With RPBE ΔSCF on r²SCAN+rVV10 geometries, we obtain for a Si atom (in H3OSi; bonded to 2 H and O, and to 3 Cu of the surface) of reacted SiH3(OH) (split into H3OSi (on Cu) and H (on Cu)) on bare Cu(111) surface (coverage 1.14 per nm²) (remark: not checked against measurements; other products may be lower) a vacuum-referenced Si 2p3/2 BE shift (adsorbate-free substrate's work function added) from the gas-phase SiH3(OH) value for Si with bonds to 3 H and O of -2.82 eV.

Calculations on a Si atom (in a molecule with no bond to the surface; bonded to 2 N and 2 C) of intact adsorbed SiMe2(NMe2)2 on amorphous Si3N4 with areal densities of 4.3 × 10¹⁴ NH2/cm² and 4.3 × 10¹⁴ NH/cm² (coverage 0.86 per nm²) with HSE06 ΔSCF on r²SCAN+rVV10 geometries (remark: not checked against measurements; one small patch, and a learned potential made the glass; the surface is metastable, as it has a lower form) yield a Si 2p3/2 binding energy shift with respect to Si bound to 2 N and 2 C in gas-phase bis(dimethylamino)dimethylsilane of -0.58 eV.

With r²SCAN ΔSCF on r²SCAN+rVV10 geometries, we obtain for a Si atom (bonded to 3 H and Si; 2.2 Å above the adsorbate-free surface's top heavy atom) of intact adsorbed Si2H6 on fluorinated (-111) face of monoclinic-phase HfO2 carrying 18.3 fluorine atoms per square nanometer (coverage 0.76 per nm²) (remark: not checked against measurements; the surface is metastable, as it has a lower form) a BE(Si 2p3/2) − BE(Si 2p3/2, Si bonded to 3 H and Si in Si2H6 gas) of -0.24 eV, a Si 2p3/2 BE shift due to initial-state effects (ref. Si bound to 3 H and Si in Si2H6 vapour) of 0.71 eV and a ΔBE_final-state(Si 2p3/2) vs. Si bonded to 3 H and Si in Si2H6(g) of -0.95 eV.

Calculations on a Si atom (bonded to H and 3 N) of intact adsorbed SiH(NMe2)3 on dried a-SiO2 with strained, exposed Si atoms and 1.4 free OH groups per nm² (coverage 0.69 per nm²) with PBEsol ΔSCF on r²SCAN+rVV10 geometries (remark: not checked against measurements; one small patch, and a learned potential made the glass; the surface is metastable, as it has a lower form; at best metastable, as a reacted form is lower) yield a Si 2p3/2 BE shift relative to Si bonded to H and 3 N in gaseous SiH(NMe2)3 of 1.28 eV.

Calculations on a Si atom (bonded to 3 H and Si, and to O of the surface) of intact adsorbed Si2H6 on pristine monoclinic ZrO2(-111) (coverage 0.75 per nm²) with PBEsol ΔSCF on r²SCAN+rVV10 geometries (remark: not checked against measurements; at best metastable, as a reacted form is lower) yield a BE(Si 2p3/2) − BE(Si 2p3/2, Si bonded to 3 H and Si in Si2H6 gas) of -1.06 eV.